DFT results

Formula & Symmetry & Theory & Result \\
\hline
monoclinic C$_{21}$H$_{15}$FO$_2$S & P2$_1$ & r2SCAN+rVV10 & electron DOS effective mass 5.3 m_0; N$_c$ at room temperature 3.1e+20 cm^-3; energy separation to the next conduction band 0.01 eV; hole effective mass m$_p$* 4.1 m_0; density-of-states mass m$_d$* for holes 4.4 m_0; effective valence band density of states (300 K) 2.3e+20 cm^-3 \\
triclinic C$_{12}$H$_8$F$_{12}$I$_2$N$_2$ & P-1 & r2SCAN+rVV10 & electron DOS effective mass 8.7 m_0; N$_c$ at room temperature 6.5e+20 cm^-3; energy separation to the next conduction band 0.22 eV; hole effective mass m$_p$* 36 m_0; density-of-states mass m$_d$* for holes 17 m_0; effective valence band density of states (300 K) 1.7e+21 cm^-3 \\
Li3Ge3P7 & P21/m & r2SCAN & electron DOS effective mass 0.41 m_0; N$_c$ at room temperature 6.7e+18 cm^-3; energy separation to the next conduction band 0.27 eV; hole effective mass m$_p$* 0.48 m_0; density-of-states mass m$_d$* for holes 0.87 m_0; effective valence band density of states (300 K) 2e+19 cm^-3 \\
triclinic NaNd(SO$_4$)$_2$ & P-1 & r2SCAN & electron DOS effective mass 2.2 m_0; N$_c$ at room temperature 8.4e+19 cm^-3; energy separation to the next conduction band 0.10 eV; hole effective mass m$_p$* 8.1 m_0; density-of-states mass m$_d$* for holes 8.1 m_0; effective valence band density of states (300 K) 5.7e+20 cm^-3 \\
trigonal Eu$_2$TeI$_2$ & P-3m1 & r2SCAN+rVV10 & electron DOS effective mass 0.69 m_0; N$_c$ at room temperature 1.4e+19 cm^-3; CB1–CB2 separation within the CBM spin channel 1.55 eV; separation between E$_c$↑ and E$_c$↓ 0.47 eV; hole effective mass m$_p$* 5.8 m_0; density-of-states mass m$_d$* for holes 5.3 m_0 \\
orthorhombic Rb$_2$WF$_8$ & Imm2 & r2SCAN & electron DOS effective mass 16 m_0; N$_c$ at room temperature 1.5e+21 cm^-3; energy separation to the next conduction band 2.08 eV; hole effective mass m$_p$* 45 m_0; density-of-states mass m$_d$* for holes 18 m_0; effective valence band density of states (300 K) 2e+21 cm^-3 \\
trigonal Nb$_3$SeI$_4$Br$_3$ & P3m1 & r2SCAN+rVV10 & electron DOS effective mass 5.2 m_0; N$_c$ at room temperature 3e+20 cm^-3; energy separation to the next conduction band 0.72 eV; hole effective mass m$_p$* 6.8 m_0; density-of-states mass m$_d$* for holes 15 m_0; effective valence band density of states (300 K) 1.4e+21 cm^-3 \\
C2H2Cl2N2PbS2 & P212121 & r2SCAN+rVV10 & electron DOS effective mass 7.0 m_0; N$_c$ at room temperature 4.6e+20 cm^-3; energy separation to the next conduction band 0.00 eV; hole effective mass m$_p$* 2.9 m_0; density-of-states mass m$_d$* for holes 4.0 m_0; effective valence band density of states (300 K) 2e+20 cm^-3 \\